{"formula": "Si", "case": "interstitial H neighboring a substitutional Au dopant, charge +1, spin 1/2, about C1 symmetry, nucleus: Au with 1 H at 1.73 Å and 4 Si at 2.36 to 2.60 Å, part of the defect, 2.49 Å from the atom with the most spin", "xc": "DD-PBE0 on HSE06 geometries", "remark": "transition-metal guests' couplings missed their lab check; rough, as it's sensitive to the k-mesh", "¹⁹⁷Au isotropic hyperfine coupling constant [MHz]": -23.0, "axial hyperfine constant b of the ¹⁹⁷Au nucleus (where A∥ = a + 2b) [MHz]": 16.0}